First-principles data

HF/anatase-TiO2(101) (coverage 0.9 nm⁻², clean starting surface), surface area of 1.16 nm² per cell; r2SCAN+rVV10; mean Bader charge before the modification (surface Ti bonded to 1 F of the added atoms) 2.29 e; mean Bader charge after the modification (surface Ti bonded to 1 F of the added atoms) 2.38 e; mean length of the intact back bonds to O before the modification (surface Ti bonded to 1 F of the added atoms) 1.912 Å; mean length of the intact back bonds to O after the modification (surface Ti bonded to 1 F of the added atoms) 2.000 Å
isolated neutral V–Cs atom pair, best candidate found for the electronic ground state; scalar-relativistic r2SCAN; energy of the next electron configuration found above the lowest (1.4 Å apart) 0.98 eV; energy of the next electron configuration found above the lowest (1.6 Å apart) 0.95 eV; energy of the next electron configuration found above the lowest (1.8 Å apart) 0.33 eV; energy of the next electron configuration found above the lowest (2 Å apart) 0.10 eV; energy of the next electron configuration found above the lowest (2.2 Å apart) 0.37 eV; energy of the next electron configuration found above the lowest (2.4 Å apart) 0.44 eV
amorphous In-Ga-Zn oxide (In:Ga:Zn = 1:3:2), O atom (bonded to 2 Ga and 1 Zn; 2.84 Å from the defect) at an O vacancy holding one H (charge +1; as H on metal; the missing O was bonded to 3 Ga; nearest metals Ga at 1.7 Å, Ga at 2.0 Å, Ga at 2.2 Å, Ga at 3.5 Å and Ga at 3.5 Å); r²SCAN (remark: such values missed their lab check; a learned potential made the glass); quadrupole coupling C_Q of ¹⁷O 5.05 MHz; field-gradient asymmetry η 0.55
missing O atom with 2 H atoms added, near the boundary of amorphous HfO2 on amorphous InGa3Zn2O8, depth in a-HfO2 = 2.0 Å, relative to interface 1; HSE (remark: one site in one model; the passivant doesn't stay bonded at the defect); net spin moment (charge state +4) 0.00 μB
rearranged OH-bearing amorphous InGaZnO4 slab with 5.2 F atoms per nm² in place of OH, reaction OH(surface) + 1/2 F2(g) → F(surface) + 1/2 O2(g) + 1/2 H2(g), surface area of 1.16 nm² per cell; HSE06//r2SCAN+rVV10 (remark: not checked against measurements; one patch of a glass that a learned potential made); mean reaction energy (from zero up to this coverage) -0.51 eV
hydroxylated α-Al2O3(0001), with 15.3 bridging OH per nm², I atom (bonded to Si; accepting 2 H bonds from O; one of 2 alike) of intact adsorbed SiH2I2, coverage 0.73 per nm²; r2SCAN ΔSCF on r2SCAN+rVV10 geometries (remark: not checked against measurements); core-level I 3d5/2 binding-energy shift (relative to I bonded to Si in gaseous SiH2I2) -3.35 eV; initial-state part of the I 3d5/2 shift (relative to I bonded to Si in gaseous SiH2I2) -2.24 eV; final-state (screening) part of the I 3d5/2 shift (relative to I bonded to Si in gaseous SiH2I2) -1.11 eV
gas-phase ion-pair formation e⁻ + PCl2(SMe) → PCl(SMe)⁺ + Cl⁻ + e⁻; ωB97M-V//ωB97X-D3(BJ) (remark: not checked against measurements); thermochemical threshold energy at 0 K 7.21 eV
gas-phase dissociative ionization e⁻ + AlMe2(CH2Ph) → AlMe2 + CH2Ph⁺ + 2 e⁻; PBE0-D3(BJ)//ωB97X-D3(BJ) (remark: not checked against measurements); thermochemical threshold energy at 0 K 10.16 eV
Ba-substituted polar orthorhombic Hf0.5Zr0.5O2 with Ba on 3.12% of cation sites and 1.56% of the O sites vacant to compensate it, (001) film, -3% biaxial strain, Zr16Hf15BaO63 SQS cell, single domain, axis 1 = long axis, axis 3 ∥ P (fluorite reference); GGA-PBEsol (remark: not checked against measurements); elastic constant C44 88 GPa; elastic constant C55 95 GPa; elastic constant C66 136 GPa
intralayer Co interstitial in free-standing monolayer 2H-MoSe2; HSE (remark: the same atoms are lower as another defect; such values missed their lab check); transition level above valence band (0/-1) 1.60 eV; transition level below conduction band (0/-1) 0.37 eV; transition level relative to the vacuum level (0/-1) -4.12 eV
ZnO, Co atom occupying a Zn lattice site (Co_Zn), charge 0, spin 3/2, about C3v symmetry, nucleus: Co with 4 O at 1.97 to 1.99 Å, part of the defect and with the most spin; r2SCAN on HSE06 geometries; net spin on the atom (in its Voronoi cell) 2.650 electrons
h-BN (P63/mmc), vacancy of N, at the measured lattice, charge 0, spin 1/2, about Cs symmetry, nucleus: N with 3 B at 1.44 to 1.45 Å, 4.38 Å from the atom with the most spin, mean of 2 alike; r2SCAN on HSE06 geometries (remark: in a test radical the isotropic part was over 25% off the all-electron value); isotropic ¹⁴N hyperfine coupling a 1.92 MHz; axial ¹⁴N hyperfine coupling b (A∥ = a + 2b) 0.49 MHz